Calculated properties

TaPO5 in P4/nmm, no. 129, at 5 GPa; PBEsol (remark: without LO-TO splitting); top optical phonon: 1190 cm-1